Computed values

According to r2SCAN, a Zn atom (bonded to 4 O at 1.85 to 2.40 Å) in amorphous form of InGaZnO4 (defect-free, melt-quenched sample 2) (remark: such values missed their lab check; a learned potential made the glass) has a quadrupole coupling C_Q of ⁶⁷Zn of 43.2 MHz and a field-gradient asymmetry η of 0.65.